Calculated properties

Formula	Space group	Case	Theory	Remark	Result
C1 Si7 Sn2 (11-20)	R3m, rhombohedral	film thickness 5.8 Å	DFT (PBEsol)	-	density of states within about 0.2 eV of the Fermi level 0.315 states/eV per atom
In5 Ni1 Pd6 (001)	Immm, orthorhombic	film thickness 12.9 Å	DFT (r2SCAN)	-	theoretical band gap 0.0 eV
C5 Ti4 Zr2	R-3m, rhombohedral	neutral interstitial titanium, 33-atom simulation cell, with respect to the elemental phases	PET-OMat-S (machine-learned potential)	-	defect formation energy 1.7 eV
ordered Sn0.5Ge0.0625Si0.4375	P-4, tetragonal	arsenic-for-tin substitution (site 2 of 4), site fraction 1/16	hybrid DFT (HSE06)	-	theoretical gap between filled and empty levels 0.000 eV
Al2 As6 B1 Ga3	P1, triclinic	silicon-for-aluminum substitution (site 1 of 2), site fraction 1/4	DFT-LDA	doubtful: it includes the strain energy of another functional's geometry	substitution energy 1.6 eV
Br6 Cs2 Mo1	Fm-3m, cubic	selenium-for-bromine substitution, site fraction 1/24	AM05	doubtful: it includes the strain energy of another functional's geometry	substitution energy 0.8 eV
ordered Pd2NiSi2.5Ge1.5	Cm, monoclinic	-	hybrid DFT (HSE06)	-	density of states within about 0.4 eV of the Fermi level 0.258 states/eV per atom
ordered AlTeCl0.5I0.5	Cm, monoclinic	titanium-for-aluminum substitution (next to 1 Cl), site fraction 1/12	DFT-LDA	doubtful: it includes the strain energy of another functional's geometry	substitution energy 0.3 eV